DFT results

When OsCrCsO$_{6}$ in P312 is calculated with DFT (r2SCAN), the ⟨V$_{Bader}$⟩(Cs) is 36.6 Å³, the ⟨V$_{Bader}$⟩(Cr) is 7.2 Å³, the ⟨V$_{Bader}$⟩(Os) is 9.4 Å³ and the ⟨V$_{Bader}$⟩(O) is 15.0 Å³. When CuRh$_{2}$Ge in P4/mmm is calculated with DFT (r2SCAN), the interband part of Im ε(ω) at a photon energy of 3 eV is 15 and the interband part of Im ε(ω) at a photon energy of 5 eV is 6.8. We ran DFT (r2SCAN) on Ga$_{3}$MgLa$_{2}$ in Fmmm and found that its plasma frequency is 2.56 eV, its Fermi velocity v$_{F}$ (rms) is 3.17 ×10⁵ m/s, its resistivity–mean free path product (ρλ) is 26.6 ×10⁻¹⁶ Ω m², its minimum plasma frequency is 2.40 eV, its maximum plasma energy ħω_p is 2.82 eV and its ρ × λ (best axis) is 23.6 ×10⁻¹⁶ Ω m². We ran r2SCAN+rVV10 on Sn$_{4}$SBr$_{6}$ in C2/m and found that its V$_{zz}$(S) is -1.93 ×10²¹ V/m², its η$_{Q}$(S) is 0.90, its magnitude of e²qQ/h at the S site is 3.23 MHz and its highest pure quadrupole resonance frequency of sulfur is 1.82 MHz.